Simulation summary

r²SCAN+rVV10 run on amorphous Al2O3 with 7.2 OH per nm², Ge atom (bonded to 4 Cl, and to O of the surface) of intact adsorbed GeCl4, coverage 0.90 per nm² (remark: one small patch, and a learned potential made the glass; the surface is metastable, as it has a lower form; a bond of the surface opens) finished: minimum bond distance r_min(Ge–Cl) = 2.13 Å, longest Ge–Cl bond = 2.23 Å, Ge–O(surf) bond length = 2.00 Å, height above the topmost non-hydrogen atom of the adsorbate-free surface = 0.5 Å